We ran HSE06 on the (0001) surface of La2Se3 [R-3c] (9.8 Å film) and found that its EA is 4.18 eV.